Computed values

NiSiZn (F-43m); r2SCAN; formation energy from the elements: -0.21 eV atom⁻¹
MoN8O24Sr15Ta8 (P1); r2SCAN; formation energy from the elements: -2.65 eV atom⁻¹
CsCl-type LaMg; r2SCAN; formation energy from the elements: -0.13 eV atom⁻¹; vs experiment: formation enthalpy -4.3 kcal/mol (298 K)
O16Sn3V4 (C2/m); r2SCAN; formation energy from the elements: -2.21 eV atom⁻¹
Ir8Ge7B (Pm); r2SCAN; formation energy from the elements: -0.28 eV atom⁻¹
FeGaNi (P-3m1); r2SCAN; formation energy from the elements: -0.20 eV atom⁻¹
Be8Ge16N31PZn8 (P1); B3LYP; formation energy from the elements: -0.33 eV atom⁻¹
HfInLiS6Zr (C2/c); r²SCAN+rVV10; formation energy from the elements: -1.50 eV atom⁻¹
Zn2P2Se6 (C2/c); r²SCAN+U+rVV10; formation energy from the elements: -0.34 eV atom⁻¹
Al5Mn4Sn (P4/nmm); r2SCAN; formation energy from the elements: -0.21 eV atom⁻¹
Al7Cu7Mg16Se32Tl2 (P-42m); r²SCANh; formation energy from the elements: -1.10 eV atom⁻¹
CoScSi (P-62m); r2SCAN; formation energy from the elements: -0.70 eV atom⁻¹
LaCuGeO (P4/nmm); r2SCAN; formation energy from the elements: -1.74 eV atom⁻¹
K2O4Ti (C2/c); HSE06; formation energy from the elements: -2.12 eV atom⁻¹
CaY2O4 (Fd-3m); r2SCAN; formation energy from the elements: -3.63 eV atom⁻¹
Zn2GaTaN4 (Pmn21); r2SCAN; formation energy from the elements: -0.68 eV atom⁻¹
InNi2SbSn2 (R-3m); PBEsol; formation energy from the elements: -0.19 eV atom⁻¹
Ir5MoPt3 (R-3m); PBEsol; formation energy from the elements: -0.14 eV atom⁻¹
MgSe (Pm-3n); r2SCAN; formation energy from the elements: -1.37 eV atom⁻¹; vs experiment: MgSe (phase not stated): formation enthalpy -65.2 kcal/mol (298 K)
Ir2O9Se3 (P6_3/m); r2SCAN; formation energy from the elements: -0.68 eV atom⁻¹
CsHf11Bi3 (P-3m1); r2SCAN; formation energy from the elements: -0.16 eV atom⁻¹
KO3W (Pm-3m); r2SCAN; formation energy from the elements: -2.33 eV atom⁻¹
HgPdTeY (Cmcm), no spin; r2SCAN; formation energy from the elements: -0.84 eV atom⁻¹
BCa6H3Mn8Na2O45Si15 (P1); r²SCAN+U; formation energy from the elements: -2.80 eV atom⁻¹
OS3Tl2W (Pnma); HSE06+D3; formation energy from the elements: -0.78 eV atom⁻¹
N2NaRe (P-6m2); r²SCANh; formation energy from the elements: -0.47 eV atom⁻¹
CuO14Pb3Ru4 (R-3m); r2SCAN; formation energy from the elements: -1.15 eV atom⁻¹
Hg2Ni2O7 (Fd-3m); r2SCAN; formation energy from the elements: -0.49 eV atom⁻¹
CoSc2AsI2 (P3m1); r²SCAN+rVV10; formation energy from the elements: -1.14 eV atom⁻¹
Mo3Nb2Ni7P11S2 (P3m1); r2SCAN; formation energy from the elements: -0.67 eV atom⁻¹
Al2Cr3O12 (R-3); r²SCANh; formation energy from the elements: -2.09 eV atom⁻¹
GdO4Rb2Sc (Pnnm); r²SCAN+rVV10; formation energy from the elements: -2.94 eV atom⁻¹